Simulation summary

When a (001) slab of PtAl (thickness of about 10 Å, with substitution of the outermost Al by Si) is calculated with GGA-PBE, the density of states within about 0.2 eV of the Fermi level is 0.370 states/eV per atom. We ran r²SCAN on TaPt<sub>3</sub> in Pmmn and found that its density of states within about 0.2 eV of the Fermi level is 0.510 states/eV per atom.